According to GGA-PBE, Ba₂SrZrTi₂O₉ [P3̄m1, no. 164] (remark: doubtful: it includes the strain energy of another functional's geometry) has a ΔE_mix vs. P3̄m1 Ba₃ZrTi₂O₉ and P3̄m1 Sr₃ZrTi₂O₉ of 1.804 meV per atom.

At the PET-OMAD-S (machine-learned potential) level, the (112̄0) surface plane of ordered Si₀.₅Ge₀.₅ [R3̄m, no. 166] (5.9 Å film with H-terminated surfaces) shows a γ (relative to bulk and molecular H₂) of 0.214 J/m2.

At the GGA-PBEsol level, 2H-SiC [P63mc] (under -0.75% of biaxial strain in the (0001) plane) shows a length of lattice vector a of 3.052 Å and a c of 5.056 Å. Measurements on unstrained SiC (α, hexagonal, P63mc) find a = 3.082, c = 5.039 Å.

According to GGA-PBEsol, the (001) surface plane of orthorhombic molybdenum hemicarbide (7.8 Å thick film) has a work function Φ of 3.73 eV. When Mo2C (phase not stated) is measured, the work function is 4.74 eV.